Calculated properties

amorphous InGaZnO₄ generated with a cooling rate of 3 K/ps, In atom (bonded to 5 O at 2.03 to 2.22 Å), non-defective cell, melt-quench realization 2
functional: r²SCAN with semicore states
remark: such values missed their lab check, which had only other elements; a learned potential made the glass
quadrupole coupling C_Q of ¹¹⁵In: -122 MHz